Simulation summary

- CsCaInBr₆ (No. 149), (112̄0)-oriented surface, 14.4 Å film: DFT-HSE06 EA 3.90 eV
- InI₂ (No. 52), (001)-oriented surface, 11.0 Å film: DFT-HSE06 EA 3.67 eV
- Ta₂NbO₆ (No. 136), (100)-oriented surface, 9.9 Å film: DFT (LDA) EA 5.05 eV
- AcTlSe₂ (No. 166), (101̄0)-oriented surface, 13.0 Å film: DFT-r2SCAN EA 3.02 eV
- ordered Ba₀.₈Ca₀.₂Te (No. 166), (112̄0)-oriented surface, 9.6 Å film: MS0 EA 2.22 eV
- IrAsTe (No. 14), (001)-oriented surface, 9.3 Å film: DFT-HSE06 EA 4.45 eV
- CdHgSSe (P3m1), (11-20) surface, 6.3 Å film: DFT-HSE06 EA 3.93 eV
- InGa₂P₃ (No. 5), (100)-oriented surface, 5.9 Å film: DFT-HSE06 EA 4.45 eV